Simulation summary

r²SCAN run on BaSb(PO4)2 [P-3] finished: Vzz(Ba) = 8.16 ×10²¹ V/m², quadrupole asymmetry parameter for barium = 0.00, magnitude of CQ(Ba) = 46.5 MHz, highest NQR transition frequency for Ba = 23.3 MHz, Vzz(Sb) = -2.59 ×10²¹ V/m², quadrupole asymmetry parameter for antimony = 0.00
r2SCAN+U run on Mn2(PO4)Cl [Pna2_1, no. 33] finished: net magnetization = 0.0 Bohr magnetons per atom
r2SCAN shifted to the HSE06 gap run on LaAsSe3 [Pnma, no. 62] finished: index of refraction along a at a wavelength of 589 nm = 5.39, refractive index at 589 nm for light polarized along b = 5.76, refractive index nc at 589 nm = 5.11
r²SCAN run on Nb2Au [I4/mmm, no. 139] finished: Nb 4d partial density of states at the Fermi level per eV per Nb atom = 0.62, Au 5d partial density of states at the Fermi level per eV per Au atom = 0.12